DFT results

r²SCAN+rVV10 gives rhombohedral C3H18N3Na3O9S3 (space group R-3) an n-type DOS effective mass of 16 m_e, an effective density of states in the conduction band at 300 K of 1.6e+21 cm⁻³, an energy separation to the next conduction band of 0.00 eV, a hole eff. mass of 38 m_e, a hole DOS effective mass of 15 m_e and an effective DOS N_v (T = 300 K) of 1.4e+21 cm⁻³.

r²SCAN+U+rVV10 predicts that orthorhombic (NH4)2FeF5·H2O (space group Pbcn) has an n-type DOS effective mass of 37 m_e, an effective density of states in the conduction band at 300 K of 5.6e+21 cm⁻³, a CB1–CB2 separation within the CBM spin channel of 0.00 eV, a hole eff. mass of 17 m_e, a hole DOS effective mass of 17 m_e and an effective DOS N_v (T = 300 K) of 1.7e+21 cm⁻³.

r²SCAN+rVV10 gives monoclinic AuBr5K6 (space group C2/m) an n-type DOS effective mass of 3.0 m_e, an effective density of states in the conduction band at 300 K of 1.3e+20 cm⁻³, an energy separation to the next conduction band of 0.21 eV, a hole eff. mass of 13 m_e, a hole DOS effective mass of 17 m_e and an effective DOS N_v (T = 300 K) of 1.7e+21 cm⁻³.

r²SCAN+rVV10 gives trigonal BiCl6CsSn (space group P312) an n-type DOS effective mass of 0.95 m_e, an effective density of states in the conduction band at 300 K of 2.3e+19 cm⁻³, an energy separation to the next conduction band of 0.56 eV, a hole eff. mass of 17 m_e, a hole DOS effective mass of 15 m_e and an effective DOS N_v (T = 300 K) of 1.4e+21 cm⁻³.

DFT-r2SCAN predicts that Li6O(AsO4)I (space group F-43m) has an n-type DOS effective mass of 0.53 m_e, an effective density of states in the conduction band at 300 K of 9.8e+18 cm⁻³, an energy separation to the next conduction band of 2.73 eV, a hole eff. mass of 9.8 m_e, a hole DOS effective mass of 19 m_e and an effective DOS N_v (T = 300 K) of 2e+21 cm⁻³.

r²SCAN+U predicts that triclinic CaFeLaO6W (space group P1) has an n-type DOS effective mass of 4.8 m_e, an effective density of states in the conduction band at 300 K of 2.6e+20 cm⁻³, a CB1–CB2 separation within the CBM spin channel of 0.09 eV, an E_CBM(opposite spin) − E_CBM of 0.02 eV, a hole eff. mass of 3.2 m_e and a hole DOS effective mass of 4.0 m_e.

DFT-r2SCAN predicts that monoclinic BaCuO6Os (space group C2) has an n-type DOS effective mass of 8.2 m_e, an effective density of states in the conduction band at 300 K of 5.9e+20 cm⁻³, a CB1–CB2 separation within the CBM spin channel of 0.01 eV, a hole eff. mass of 3.3 m_e, a hole DOS effective mass of 3.7 m_e and an effective DOS N_v (T = 300 K) of 1.8e+20 cm⁻³.

DFT-r2SCAN gives tetragonal Cu2F8LiNa (space group I422) an n-type DOS effective mass of 13 m_e, an effective density of states in the conduction band at 300 K of 1.2e+21 cm⁻³, an energy separation to the next conduction band of 0.00 eV, a hole eff. mass of 5.7 m_e, a hole DOS effective mass of 5.5 m_e and an effective DOS N_v (T = 300 K) of 3.2e+20 cm⁻³.

r²SCAN+rVV10 predicts that YHI2 (space group R3m) has an n-type DOS effective mass of 4.0 m_e, an effective density of states in the conduction band at 300 K of 2e+20 cm⁻³, an energy separation to the next conduction band of 0.50 eV, a hole eff. mass of 1.1 m_e, a hole DOS effective mass of 1.8 m_e and an effective DOS N_v (T = 300 K) of 6.1e+19 cm⁻³.

DFT-r2SCAN predicts that rhombohedral O12Ra4ReScW (space group R3m) has an n-type DOS effective mass of 7.8 m_e, an effective density of states in the conduction band at 300 K of 5.5e+20 cm⁻³, an energy separation to the next conduction band of 0.24 eV, a hole eff. mass of 5.3 m_e, a hole DOS effective mass of 15 m_e and an effective DOS N_v (T = 300 K) of 1.5e+21 cm⁻³.

DFT-r2SCAN gives monoclinic Na3Se6V2Zr (space group C2/m) an n-type DOS effective mass of 17 m_e, an effective density of states in the conduction band at 300 K of 1.8e+21 cm⁻³, a CB1–CB2 separation within the CBM spin channel of 0.79 eV, a hole eff. mass of 2.7 m_e, a hole DOS effective mass of 3.5 m_e and an effective DOS N_v (T = 300 K) of 1.6e+20 cm⁻³.

r²SCAN+rVV10 predicts that K2TaBr2Cl4 (space group C2/m) has an n-type DOS effective mass of 3.1 m_e, an effective density of states in the conduction band at 300 K of 1.4e+20 cm⁻³, a CB1–CB2 separation within the CBM spin channel of 0.03 eV, a hole eff. mass of 5.3 m_e, a hole DOS effective mass of 4.4 m_e and an effective DOS N_v (T = 300 K) of 2.3e+20 cm⁻³.